{"compound": "Σ13(431)[1̄11] symmetric tilt GB in fcc Ir", "method": "GGA-PBEsol", "remark": "the same calculation in r2SCAN missed its lab check", "σGB (grain boundary energy) [J m⁻²]": 2.028}
{"compound": "asymmetric 45.0° grain boundary (4 -4 1)/(-1 -14 10) (Σ99) in L12 Al3Sc", "method": "r2SCAN meta-GGA", "remark": "not checked against measurements", "grain boundary formation energy [J m⁻²]": 1.23}
{"compound": "(202̄1) twin boundary in WC-type MoP", "method": "RPBE", "remark": "not checked against measurements", "σGB (grain boundary energy) [J m⁻²]": 1.433}
{"compound": "asymmetric 70.5° tilt grain boundary about [110], (0 0 1)/(-2 2 1) in bcc Mo", "method": "GGA-PBEsol", "remark": "not checked against measurements", "grain boundary formation energy [J m⁻²]": 1.36}
{"compound": "(111) twin boundary in MnP-type NiSi", "method": "RPBE", "remark": "not checked against measurements", "σGB (grain boundary energy) [J m⁻²]": 0.652}
{"compound": "asymmetric 40.5° grain boundary (5 -14 3)/(-5 -13 6) (Σ23) in CsCl-type RuAl", "method": "r2SCAN meta-GGA", "remark": "not checked against measurements", "grain boundary formation energy [J m⁻²]": 1.68}
{"compound": "Σ27 (552)[1-10] symmetric tilt grain boundary in CsCl-type IrAl", "method": "RPBE", "remark": "not checked against measurements; a lower structure may exist; may depend on the cell's size", "σGB (grain boundary energy) [J m⁻²]": 1.306}
{"compound": "(224̄1)[11̄00] symmetric tilt grain boundary of hcp Ru", "method": "r2SCAN meta-GGA", "remark": "this method missed its lab check", "grain boundary formation energy [J m⁻²]": 1.896, "areal excess volume [angstrom]": 0.25}
{"compound": "the Σ3 (331)/(5 5 11)[1-10] asymmetric tilt grain boundary in fcc Cu", "method": "RPBE", "remark": "the same calculation in r2SCAN missed its lab check", "σGB (grain boundary energy) [J m⁻²]": 0.272}
{"compound": "Σ3(552)/(112)[11̄0] asymmetric tilt boundary of body-centered cubic iron", "method": "r2SCAN meta-GGA", "remark": "this method missed its lab check; r2SCAN probably overstates its magnetism", "σGB (grain boundary energy) [J m⁻²]": 1.232, "volume expansion per unit grain boundary area [angstrom]": 0.24}
{"compound": "asymmetric 41.0° grain boundary (1 -11 7)/(3 -3 1) (Σ57) in fluorite CoSi2", "method": "GGA-PBEsol", "remark": "not checked against measurements", "grain boundary formation energy [J m⁻²]": 1.11}
{"compound": "Σ3 ATGB with boundary planes (111̄) and (1̄1̄5) and tilt axis [11̄0] in cubic rock-salt HfN", "method": "GGA-PBEsol", "remark": "not checked against measurements", "σGB (grain boundary energy) [J m⁻²]": 2.043}